With LDA, we obtain for Zn2NCl [P3m1] (+1% biaxial strain in the (0001) plane) (remark: without LO-TO splitting) a highest phonon wavenumber at q = 0 (without LO–TO splitting) of 626 cm^-1.
Calculations on α-N3Na with GGA-PBEsol (remark: without LO-TO splitting) yield a highest phonon wavenumber at q = 0 (without LO–TO splitting) of 2250 cm^-1.
Calculations on MgO4SnZn2 [P-42m] (external pressure of 12 GPa) with MACE-MPA-0+D3(BJ) (machine-learned potential) (remark: without LO-TO splitting) yield a highest phonon wavenumber at q = 0 (without LO–TO splitting) of 543 cm^-1.
With r²SCAN, we obtain for Al5CuSe8 [F-43m] (remark: without LO-TO splitting) a highest phonon wavenumber at q = 0 (without LO–TO splitting) of 391 cm^-1.